[r2SCAN+rVV10] 1T-PtTe2: exfoliation energy per unit area without the van der Waals term = 5.8 meV/Å^2